{"compound": "O segregated at the Σ9 (221)[1-10] symmetric tilt grain boundary in fcc Ir", "system": "one solute atom per 0.89 nm²", "method": "r2SCAN", "remark": "this method missed its lab check", "E_seg at the most favorable segregation site, relative to a substitutional site in bulk Ir (negative if bound) [eV]": -0.85}